Crystal  Symmetry  Method  ρ [g/cm3]  ΔE vs. competing phases [meV atom⁻¹]  Cohesive energy (E$_{coh}$) [eV/atom]  expt.
Mg2SnS4  Pnma  DFT-r2SCAN  3.21  10  3.80  density = 3.237 g/cm³ (orthorhombic, single crystal, calculated from X-ray cell)
tetragonal ZnMnAl$_{4}$Se$_{8}$  P-4  r2SCAN+rVV10  4.22  1  3.96  -